Calculated properties

[DFT (PBEsol)] pyrite-type tin dioxide, +2% biaxial strain parallel to (111), zero out-of-plane strain (remark: doubtful: the gap is so narrow that the bands may be crossed or inverted): theoretical direct band gap = 0.132 eV; vs observed: unstrained SnO2 (P42/mnm): band gap 3.6 eV (bulk)
[PBE+D3(BJ)] rhombohedral Bi2Se3 in R-3m, at 6 GPa: volume change = -9.865 %